DFT results

Cd5ZnS3Se3 in P3m1, No. 156, biaxially strained by +1% in the (0001) plane, cell otherwise fixed / DFT-r2SCAN / average nearest-neighbor distance ⟨d_NN⟩: 2.546 Å / shortest center-to-vertex distance in the Cd coordination polyhedron: 2.553 Å / largest Cd–ligand distance in the first coordination shell: 2.670 Å
HgZnTe2 in P3m1, +1.5% uniaxial strain along [0001], other dimensions held / DFT-PBEsol / average nearest-neighbor distance ⟨d_NN⟩: 2.702 Å / shortest center-to-vertex distance in the Hg coordination polyhedron: 2.800 Å / largest Hg–ligand distance in the first coordination shell: 2.816 Å
Cd2PdIn in F-43m / DFT-r2SCAN (remark: doubtful) / average nearest-neighbor distance ⟨d_NN⟩: 2.925 Å
Zr4W3N7 in C2/m, on the lattice of Zr4Nb3N7 / DFT-PBEsol / average nearest-neighbor distance ⟨d_NN⟩: 2.163 Å / ⟨d_NN⟩ (W site, 6-fold coordination): 2.254 Å
NaBr in Cmcm, No. 63 / DFT-r2SCAN (remark: doubtful) / average nearest-neighbor distance ⟨d_NN⟩: 2.916 Å / ⟨d_NN⟩ (Na site, 7-fold coordination): 3.240 Å
NbC2 in P6/mmm, on the lattice of NbB2 / DFT-PBEsol / average nearest-neighbor distance ⟨d_NN⟩: 2.000 Å / ⟨d_NN⟩ (C site, 3-fold coordination): 1.787 Å
CaAu2Si2 in I4/mmm, No. 139, same cell size and shape as CaNi2Si2 / DFT-PBEsol / average nearest-neighbor distance ⟨d_NN⟩: 2.396 Å / ⟨d_NN⟩ (Au site, 4-fold coordination): 2.385 Å
CoNi3Cu8 in Pm-3m, No. 221, biaxially strained by -3.6% in the (110) plane, cell otherwise fixed / DFT-PBE / average nearest-neighbor distance ⟨d_NN⟩: 2.317 Å / shortest center-to-vertex distance in the Co coordination polyhedron: 2.322 Å / largest Co–ligand distance in the first coordination shell: 2.340 Å
Hg3Sb in Pm-3m, No. 221, same cell size and shape as In3Sb / DFT (LDA) / average nearest-neighbor distance ⟨d_NN⟩: 3.288 Å / ⟨d_NN⟩ (Hg site, 12-fold coordination): 3.288 Å
LiBr, ultrathin sheet / DFT-PBEsol / average nearest-neighbor distance ⟨d_NN⟩: 2.516 Å / thickness between the outermost atoms: 3.076 Å / a: 4.278 Å
YIrC2 in Amm2, No. 38, same cell size and shape as YCoC2 / DFT-PBE / average nearest-neighbor distance ⟨d_NN⟩: 1.815 Å / ⟨d_NN⟩ (Ir site, 4-fold coordination): 1.964 Å
Ge3SiC in R3m, No. 160, under uniaxial strain of -3% in the [0001] direction, other dimensions fixed / DFT-PBEsol / average nearest-neighbor distance ⟨d_NN⟩: 2.141 Å / shortest center-to-vertex distance in the Ge coordination polyhedron: 1.957 Å / largest Ge–ligand distance in the first coordination shell: 2.387 Å
MnFeAl2 in P4/mmm, -1.5% uniaxial strain along [100], other dimensions held / DFT-PBEsol / average nearest-neighbor distance ⟨d_NN⟩: 2.466 Å / shortest center-to-vertex distance in the Mn coordination polyhedron: 2.557 Å / largest Mn–ligand distance in the first coordination shell: 2.965 Å
ordered Cs0.5Rb0.5CuHfN2 in I-42m, No. 121, biaxially strained by +1.5% in the (001) plane, cell otherwise fixed / DFT-PBE / average nearest-neighbor distance ⟨d_NN⟩: 2.307 Å / shortest center-to-vertex distance in the Cu coordination polyhedron: 2.095 Å / largest Cu–ligand distance in the first coordination shell: 2.188 Å
Ta5Ge3 in I4/mcm, No. 140, same cell size and shape as Mo5Ge3 / DFT-PBEsol / average nearest-neighbor distance ⟨d_NN⟩: 2.553 Å / Ta-site bond distance averaged over the first neighbor shell: 2.773 Å
PdCu2O4 in I41/a, No. 88, same cell size and shape as NiCu2O4 / DFT-PBEsol / average nearest-neighbor distance ⟨d_NN⟩: 1.850 Å / ⟨d_NN⟩ (Pd site, 4-fold coordination): 1.964 Å
Nb3W4 in Cm, No. 8, +3% [010]/[001] shear strain / DFT-PBE / average nearest-neighbor distance ⟨d_NN⟩: 2.758 Å / shortest center-to-vertex distance in the Nb coordination polyhedron: 2.750 Å / largest Nb–ligand distance in the first coordination shell: 3.279 Å
Sn2Mo2SSe7 in P3m1, +1.6% biaxial strain in the (11-20) plane, other dimensions held / rev-vdW-DF2 / average nearest-neighbor distance ⟨d_NN⟩: 2.644 Å / shortest center-to-vertex distance in the Mo coordination polyhedron: 2.484 Å / largest Mo–ligand distance in the first coordination shell: 2.609 Å
ordered Cs0.5K0.5 in Pm-3m, No. 221, biaxially strained by -3% in the (001) plane, cell otherwise fixed / DFT-r2SCAN / average nearest-neighbor distance ⟨d_NN⟩: 4.934 Å / shortest center-to-vertex distance in the Cs coordination polyhedron: 4.934 Å / largest Cs–ligand distance in the first coordination shell: 4.934 Å
2H-WS2 in P63/mmc, +3% biaxial strain in the (0001) plane, other dimensions held / rVV10 / average nearest-neighbor distance ⟨d_NN⟩: 2.463 Å / shortest center-to-vertex distance in the W coordination polyhedron: 2.463 Å / largest W–ligand distance in the first coordination shell: 2.463 Å
Pb3Zn2S3Se2 in R3m, No. 160, same cell size and shape as Pb3Cd2S3Se2 / DFT-PBE / average nearest-neighbor distance ⟨d_NN⟩: 2.717 Å / ⟨d_NN⟩ (Zn site, 6-fold coordination): 2.840 Å
HfNb3O8 in Cmmm, +1.6% uniaxial strain along [100], other dimensions held / DFT-PBEsol / average nearest-neighbor distance ⟨d_NN⟩: 2.044 Å / shortest center-to-vertex distance in the Nb coordination polyhedron: 2.024 Å / largest Nb–ligand distance in the first coordination shell: 2.064 Å
Al4Hf3C6 in R-3m, +1.5% biaxial strain in the (0001) plane, other dimensions held / DFT-PBEsol / average nearest-neighbor distance ⟨d_NN⟩: 2.129 Å / shortest center-to-vertex distance in the Al coordination polyhedron: 1.949 Å / largest Al–ligand distance in the first coordination shell: 2.183 Å
YI3 in P-31m, No. 162, same cell size and shape as BiI3 / PBE+D3(BJ) / average nearest-neighbor distance ⟨d_NN⟩: 3.025 Å / ⟨d_NN⟩ (Y site, 6-fold coordination): 3.025 Å